DFT results

With DFT-HSE06, we obtain for MgPS2Se [C2/m, no. 12] an electronic dielectric constant of 5.00, an index of refraction of 2.24, a birefringence of 0.381, a below-bandgap Fresnel reflectance of 0.146 and a clamped-ion polarisability of 15.1 Å³ per formula unit.

With r2SCAN+U, we obtain for Ca2CoO6Sb [P21/c, no. 14] a high-frequency edge of the phonon DOS of 727 cm^-1, an average phonon wavenumber of 341 cm^-1, a Debye temperature θD from the average phonon frequency of 654 K, a largest phonon DOS gap of 38 cm^-1, a zero-point energy correction of 63.4 meV per atom and a specific isochoric heat capacity cv at T = 298 K of 0.549 J/g·K.